With RPBE, we obtain for V diffusion in bulk hcp Ru (remark: the same calculation in r2SCAN missed its lab check) a migration barrier of the pair of substitutional V and a vacancy on Ru sites of 2.00 eV.